{"formula": "Fm-3m Al(110) on P42/mnm GeO2(110), fit 3", "xc": "r2SCAN+rVV10", "shortest distance across [Å]": 1.83, "interface dipole [eV]": -1.58}
{"formula": "cubic TiN(100)/cubic K₂O(111)", "xc": "r2SCAN+rVV10", "shortest distance across [Å]": 2.93, "interface dipole [eV]": 0.936}
{"formula": "hexagonal AlN(0001)A/rhombohedral MoS₂(0001)", "xc": "r2SCAN+rVV10", "work of separation [J/m²]": 0.759, "shortest distance across [Å]": 2.54, "interface dipole [eV]": -0.0458}
{"formula": "tetragonal As3 Cd4 F4 Sb1 Sr4", "sg": "P4mm", "xc": "r2SCAN+rVV10", "bulk modulus [GPa]": 54}
{"formula": "rhombohedral LaAlO₃(112̄0)/rhombohedral MnTiO₃(101̄4)", "xc": "r2SCAN+rVV10", "work of separation [J/m²]": 1.93, "shortest distance across [Å]": 1.91, "interface dipole [eV]": -0.372}
{"formula": "orthorhombic Nb₂B₃(010)/hexagonal AlN(101̄0)", "xc": "r2SCAN+rVV10", "remark": "this method failed a lab check: work of separation", "work of separation [J/m²]": 2.68}
{"formula": "Fe(110) deposited on ZnO(101̄0)", "xc": "r2SCAN+rVV10", "remark": "this method failed a lab check: a work of adhesion's change between two substrates", "work of separation [J/m²]": 2.15, "work of adhesion (at most twice the metal's surface energy) [J/m²]": 2.15, "contact angle [degrees]": 104}
{"formula": "orthorhombic Sr₂Si(100) with a cubic BaTe(100) overlayer", "xc": "r2SCAN+rVV10 with HSE06 band edges", "valence offset (film less substrate) [eV]": -1.68, "conduction offset (film less substrate) [eV]": -0.426}
{"formula": "cubic KCl(100)/cubic SrSe(100)", "xc": "r2SCAN+rVV10", "work of separation [J/m²]": 0.629, "shortest distance across [Å]": 3.09, "interface dipole [eV]": -1.04}
{"formula": "Cu₃Au(111) deposited on Ta₂O₅(111)", "xc": "r2SCAN+rVV10 with HSE06 band edges", "electron barrier [eV]": 1.05}
{"formula": "fcc Pd(100) contact on cubic BaSnO₃(100)", "xc": "r2SCAN+rVV10 with HSE06 band edges", "remark": "this method failed a lab check: a barrier's change between two metals on one substrate", "electron barrier [eV]": 0.338, "hole barrier [eV]": 2.25}
{"formula": "orthorhombic ZrPtGe(100)/orthorhombic CaTiO₃(010)", "xc": "r2SCAN+rVV10", "shortest distance across [Å]": 2.08, "interface dipole [eV]": -0.338}
{"formula": "tetragonal ZnF₂(101)/tetragonal MnF₂(101)", "xc": "r2SCAN+rVV10", "work of separation [J/m²]": 1.56, "shortest distance across [Å]": 2.01, "interface dipole [eV]": 0.225}
{"formula": "Ta(110) deposited on LaAlO₃(112̄0)", "xc": "r2SCAN+rVV10 with HSE06 band edges", "electron barrier [eV]": 1.15}
{"formula": "cubic TaC(100)/cubic ZnSe(110)", "xc": "r2SCAN+rVV10", "shortest distance across [Å]": 2.38, "interface dipole [eV]": -0.959}
{"formula": "Si(111) with a WSi₂ overlayer", "xc": "r2SCAN meta-GGA", "interface energy [J/m²]": 1.73}
{"formula": "Hf5Zr4", "sg": "P63/mcm", "case": "partner: MgO(001)", "xc": "a learned potential, on a structure that it relaxed and DFT didn't", "work of adhesion to MgO(001) by a learned potential, on a structure that it relaxed and DFT didn't [J/m²]": 1.38, "wetting ratio with MgO(001) by a learned potential, on a structure that it relaxed and DFT didn't": 0.34}
{"formula": "P42/mnm TiO2(100) on R-3c Al2O3(01-12)", "xc": "r2SCAN+rVV10", "work of separation [J/m²]": 1.47, "shortest distance across [Å]": 1.78, "interface dipole [eV]": 0.439}
{"formula": "cubic Bi2 Ir2 O7", "sg": "Fd3̄m", "xc": "r2SCAN meta-GGA", "net moment [μB per atom]": 0.00}
{"formula": "Sc(0001)–ML ZrNCl interface", "xc": "r2SCAN+rVV10 with HSE06 band edges", "remark": "the sheet didn't stay whole; this method failed a lab check: a barrier's change between two contacts, against spectra", "electron barrier [eV]": -0.434, "hole barrier [eV]": 3.32}
{"formula": "α-Al(110)/α-Mg₃Sb₂(101̄1)", "xc": "r2SCAN+rVV10", "shortest distance across [Å]": 2.65, "interface dipole [eV]": 0.911}
{"formula": "cubic Mn1 N4 Sc3", "sg": "Pm3̄m", "xc": "r2SCAN meta-GGA", "bulk modulus [GPa]": 206}
{"formula": "triclinic In₄Sn₃O₁₂(011̄) with a trigonal MgCl₂(0001) overlayer", "xc": "r2SCAN+rVV10 with HSE06 band edges", "valence offset (film less substrate) [eV]": -1.16, "conduction offset (film less substrate) [eV]": 3.06}
{"formula": "PbHf2O6", "sg": "P42/mnm", "xc": "r2SCAN meta-GGA", "calculated least direct gap [eV]": 2.16}